Simulation summary

compound; case; theory; remark; result
Ge(SiH3)(OH)2-SiH3 + H2O2 reaction in water (Ge–Si bond oxidation, cluster model of SiGe); no extra waters treated explicitly, 1 molar etchant, oxidation in multiple steps; ωB97M-V/C-PCM//B3LYP-D4; this method missed its lab check; "Gibbs energy of the reactant complex relative to the separated reactants (25 °C) 20.6 kJ/mol; Gibbs energy of the first transition state relative to the separated reactants (Ge-O forms and H transfer, 25 °C) 111.5 kJ/mol; Gibbs energy of the first intermediate relative to the separated reactants (adduct, 25 °C) 89.7 kJ/mol; Gibbs energy of the second transition state relative to the separated reactants (Si-O forms and Ge-O breaks, 25 °C) 112.8 kJ/mol; Gibbs energy of the second intermediate relative to the separated reactants (with the bond whole, 25 °C) 96.0 kJ/mol; Gibbs energy of the third transition state relative to the separated reactants (Ge-Si breaks, 25 °C) 102.1 kJ/mol"
the aqueous cleavage of the In-O bond of In(OH)F(H2O)-OIn(OH)2(H2O) (a cluster model of In2O3) by F⁻; 3 further explicit waters, etchant at 1 mol/L, a path on which the metal first binds the new group; LC-ωPBE-D3(BJ)/SMD//B3LYP-D4; "this method missed its lab check; includes the metal's uptake of water; the metal may hold too few waters; forms with a further bridge, which can be much lower, were left out"; "Gibbs energy of the reactant complex relative to the separated reactants (25 °C) -40.5 kJ/mol; Gibbs energy of the product complex relative to the separated reactants (25 °C) -19.1 kJ/mol"
reaction of the SiGe model cluster Si(OH)3-GeH3 with HF2⁻ and NH4⁺ in water that breaks the Si–Ge bond; 3 extra explicit H2O, [preassociated etchant] = 1 M, associative mechanism; r2SCAN-D4/SMD//B3LYP-D4; this method missed its lab check; "Gibbs energy of the reactant complex relative to the separated reactants (25 °C) 3.7 kJ/mol; Gibbs energy of the first transition state relative to the separated reactants (Si-F forms, 25 °C) 40.0 kJ/mol; Gibbs energy of the first intermediate relative to the separated reactants (adduct, 25 °C) 27.1 kJ/mol; Gibbs energy of the second transition state relative to the separated reactants (Si-Ge breaks, 25 °C) 35.1 kJ/mol; Gibbs energy of the second intermediate relative to the separated reactants (with the bond broken and a new group on the center, 25 °C) 6.8 kJ/mol; Gibbs energy of the third transition state relative to the separated reactants (2 H transfers, 25 °C) 9.7 kJ/mol"
Ge–Si bond cleavage in Ge(SiH3)3-SiH3 (a cluster model of SiGe) by NH2O⁻ in aqueous solution; reactants plus 3 explicit H2O, etchant conc. 1 M, direct non-adduct route; ωB97M-V/SMD//B3LYP-D4; this method missed its lab check; "Gibbs energy of the reactant complex relative to the separated reactants (25 °C) 26.6 kJ/mol; Gibbs energy of the intermediate relative to the separated reactants (with the bond broken and a new group on the center, 25 °C) 116.1 kJ/mol; Gibbs energy of the second transition state relative to the separated reactants (Ge-O forms and H transfer, 25 °C) 134.3 kJ/mol; Gibbs energy of the product complex relative to the separated reactants (25 °C) 48.5 kJ/mol"
aqueous cleavage of the Ge-Ge bond of GeH2-Ge on an edge of a ten-atom cage cut from germanium and capped with H, as on a (100) face (a cluster model of germanium) by HF; reactants plus 3 explicit H2O, etchant conc. 1 M, direct non-adduct route; ωB97M-V/C-PCM//B3LYP-D4; this method missed its lab check; "Gibbs energy of the reactant complex relative to the separated reactants (25 °C) 41.1 kJ/mol; Gibbs energy of the transition state relative to the separated reactants (Ge-F forms, Ge-Ge breaks and 4 H transfers, 25 °C) 173.0 kJ/mol; Gibbs energy of the product complex relative to the separated reactants (25 °C) 66.6 kJ/mol"
aqueous oxidation of the Si-Si bond of SiF3-SiH2PH2 (a cluster model of phosphorus-doped silicon) by H2O2; extra explicit H2O: 3, etchant: 1 mol/L, reaction type: multistep oxidation; PBE0-D3(BJ)/SMD//B3LYP-D4; this method missed its lab check; "Gibbs energy of the reactant complex relative to the separated reactants (25 °C) 27.7 kJ/mol; Gibbs energy of the first transition state relative to the separated reactants (Si-O forms, 25 °C) 37.6 kJ/mol; Gibbs energy of the first intermediate relative to the separated reactants (adduct, 25 °C) 32.4 kJ/mol; Gibbs energy of the second intermediate relative to the separated reactants (adduct, 25 °C) 29.9 kJ/mol; Gibbs energy of the third transition state relative to the separated reactants (Si-O forms, Si-Si breaks, O-O breaks and H transfer, 25 °C) 41.9 kJ/mol; Gibbs energy of the product complex relative to the separated reactants (25 °C) -503.3 kJ/mol"
the aqueous oxidation of the Ge-Ge bond of GeH2(GeH3)-GeH3 (a cluster model of germanium) by H2O2; 6 further explicit waters, etchant at 1 mol/L, one-step oxidation; PBE0-D3(BJ)/SMD//B3LYP-D4; this method missed its lab check; "Gibbs energy of the reactant complex relative to the separated reactants (25 °C) 23.1 kJ/mol; Gibbs energy of the transition state relative to the separated reactants (2 Ge-O bonds form, Ge-Ge breaks and O-O breaks, 25 °C) 168.7 kJ/mol; Gibbs energy of the product complex relative to the separated reactants (25 °C) -308.9 kJ/mol"
aqueous cleavage of the Ge-Si bond of Ge(OH)2-Si on an edge of a ten-atom cage cut from silicon and capped with H, as on a (100) face, with Si elsewhere (a cluster model of SiGe) by water; model with 3 extra explicit waters, reacting directly in pure water without forming an adduct; ωB97M-V/C-PCM//B3LYP-D4; this method missed its lab check; "Gibbs energy of the reactant complex relative to the separated reactants (25 °C) 2.7 kJ/mol; Gibbs energy of the intermediate relative to the separated reactants (with the bond broken and a new group on the center, 25 °C) 132.8 kJ/mol; Gibbs energy of the second transition state relative to the separated reactants (H transfer, 25 °C) 132.9 kJ/mol; Gibbs energy of the product complex relative to the separated reactants (25 °C) 14.6 kJ/mol"
aqueous cleavage of the Si-O bond of Si(OH)2-O in the ring Si(OH)2O(SiH2O)3 (a cluster model of SiO2) by OH⁻ with N(CH3)4⁺; 3 extra explicit H2O, [preassociated etchant] = 1 M, associative mechanism; ωB97M-V/C-PCM//B3LYP-D4; this method missed its lab check; "Gibbs energy of the reactant complex relative to the separated reactants (25 °C) -23.9 kJ/mol; Gibbs energy of the first transition state relative to the separated reactants (Si-O forms and H transfer, 25 °C) 25.0 kJ/mol; Gibbs energy of the intermediate relative to the separated reactants (adduct, 25 °C) -8.1 kJ/mol; Gibbs energy of the second transition state relative to the separated reactants (Si-O breaks, 25 °C) 15.5 kJ/mol; Gibbs energy of the product complex relative to the separated reactants (25 °C) -33.3 kJ/mol"
wet-chemical oxidation of the Si-H bond in a SiH2(GeH3)-H cluster representing SiGe by aqueous ClO⁻; extra explicit H2O: 3, etchant: 1 mol/L, reaction type: multistep oxidation; DLPNO-CCSD(T)/CBS//B3LYP-D4 plus ωB97M-V/SMD solvation; this method missed its lab check; "Gibbs energy of the reactant complex relative to the separated reactants (25 °C) 31.6 kJ/mol; Gibbs energy of the first transition state relative to the separated reactants (Si-O forms, 25 °C) 49.6 kJ/mol; Gibbs energy of the intermediate relative to the separated reactants (adduct, 25 °C) 45.4 kJ/mol; Gibbs energy of the second transition state relative to the separated reactants (H-O forms, Si-H breaks and O-Cl breaks, 25 °C) 81.6 kJ/mol; Gibbs energy of the product complex relative to the separated reactants (25 °C) -374.8 kJ/mol"
cleavage by OH⁻ with N(CH3)4⁺ of the Si–N bond of Si(OSiH3)2(NH2)–NHSiH3, a silicon oxynitride cluster, in aqueous medium; 3 extra explicit H2O, [preassociated etchant] = 1 M, associative mechanism; r2SCAN-D4/SMD//B3LYP-D4; this method missed its lab check; "Gibbs energy of the reactant complex relative to the separated reactants (25 °C) 28.0 kJ/mol; Gibbs energy of the first transition state relative to the separated reactants (Si-O forms, 25 °C) 44.4 kJ/mol; Gibbs energy of the intermediate relative to the separated reactants (adduct, 25 °C) 2.2 kJ/mol; Gibbs energy of the second transition state relative to the separated reactants (Si-N breaks and 2 H transfers, 25 °C) 24.6 kJ/mol; Gibbs energy of the product complex relative to the separated reactants (25 °C) -42.0 kJ/mol"
silicon–silicon bond cleavage of SiH3–SiH3 by water in aqueous solution, modelling silicon; no further explicit waters, etchant at 1 mol/L, direct path with no adduct; ωB97M-V/C-PCM//B3LYP-D4; "this method missed its lab check; a structure keeps a stray imaginary mode"; Gibbs energy of the reactant complex relative to the separated reactants (25 °C) 13.2 kJ/mol
the aqueous cleavage of the Zn-O bond of Zn(OH)(H2O)2-OSn(OH)3 (a cluster model of an oxide of In, Ga, Zn or Sn, such as IGZO or ITO) by H2O2 (keeping its O-O bond); 3 further explicit waters, etchant at 1 mol/L, a path on which the metal first binds the new group; LC-ωPBE-D3(BJ)/SMD//B3LYP-D4; "this method missed its lab check; includes the metal's uptake of water; the metal may hold too few waters; forms with a further bridge, which can be much lower, were left out"; "Gibbs energy of the reactant complex relative to the separated reactants (25 °C) -97.4 kJ/mol; Gibbs energy of the first transition state relative to the separated reactants (Zn-O forms, 25 °C) -81.1 kJ/mol; Gibbs energy of the first intermediate relative to the separated reactants (with the bond whole and a new group other than water on the metal, 25 °C) -83.1 kJ/mol; Gibbs energy of the second intermediate relative to the separated reactants (with the bond whole and a new group other than water on the metal, 25 °C) -86.0 kJ/mol; Gibbs energy of the third transition state relative to the separated reactants (Zn-O breaks, 25 °C) -55.6 kJ/mol; Gibbs energy of the product complex relative to the separated reactants (25 °C) -68.0 kJ/mol"
In(OH)2(H2O)-PH2 + H2O2 reaction in water (In–P bond oxidation, cluster model of InP); no extra waters treated explicitly, 1 molar etchant, oxidation in multiple steps; DLPNO-CCSD(T)/CBS//B3LYP-D4 plus ωB97M-V/SMD solvation; "this method missed its lab check; includes the metal's uptake of water; the metal may hold too few waters"; "Gibbs energy of the reactant complex relative to the separated reactants (25 °C) 9.0 kJ/mol; Gibbs energy of the first transition state relative to the separated reactants (2 H transfers, 25 °C) 114.6 kJ/mol; Gibbs energy of the first intermediate relative to the separated reactants (with the bond whole and no new group other than water on the metal, 25 °C) 45.5 kJ/mol; Gibbs energy of the second transition state relative to the separated reactants (In-O forms and H transfer, 25 °C) 85.6 kJ/mol; Gibbs energy of the second intermediate relative to the separated reactants (with the bond whole and a new group other than water on the metal, 25 °C) 40.5 kJ/mol; Gibbs energy of the third transition state relative to the separated reactants (P-O forms, In-P breaks, O-O breaks and H transfer, 25 °C) 107.6 kJ/mol"
aqueous cleavage of the Si-N bond of Si(SiH3)3-NHSiH3 (a cluster model of silicon-rich nitride) by acid hydrolysis with H3O⁺; plus 3 explicit H2O, etchant conc. 1 M, proceeding associatively; PBE0-D3(BJ)/SMD//B3LYP-D4; this method missed its lab check; "Gibbs energy of the reactant complex relative to the separated reactants (25 °C) 18.9 kJ/mol; Gibbs energy of the intermediate relative to the separated reactants (adduct, 25 °C) 36.3 kJ/mol; Gibbs energy of the product complex relative to the separated reactants (25 °C) -20.3 kJ/mol"
Si–N bond-breaking reaction between OH⁻ and a cluster mimicking silicon nitride (Si(NH2)2F-NHSiH3) under aqueous conditions; plus 6 explicit H2O, etchant conc. 1 M, proceeding associatively; PBE0-D3(BJ)/SMD//B3LYP-D4; this method missed its lab check; "Gibbs energy of the reactant complex relative to the separated reactants (25 °C) 21.8 kJ/mol; Gibbs energy of the first transition state relative to the separated reactants (Si-O forms and H transfer, 25 °C) 47.3 kJ/mol; Gibbs energy of the first intermediate relative to the separated reactants (adduct, 25 °C) -14.0 kJ/mol; Gibbs energy of the second transition state relative to the separated reactants (H transfer, 25 °C) 13.6 kJ/mol; Gibbs energy of the second intermediate relative to the separated reactants (adduct, 25 °C) 15.1 kJ/mol; Gibbs energy of the product complex relative to the separated reactants (25 °C) -47.2 kJ/mol"